DFT results

[DFT-r2SCAN] wurtzite aluminum nitride in No. 186, Si(Al)-Y(Al) complex, most stable configuration of each charge state (remark: not checked against measurements): relaxation volume in charge state 0 = 10.9 Å³, formation energy sensitivity to equibiaxial tensile strain in the (001) plane for the defect with charge 0, ∂E_form/∂ε = -227 meV/%, rate of change of the formation energy with uniaxial-stress tensile strain along [100], q = 0, lowest value over orientations = -99 meV/%, strain derivative of the defect formation energy for uniaxial stress along [100] (tensile strain positive), charge state 0, maximum over defect orientations = -52 meV/%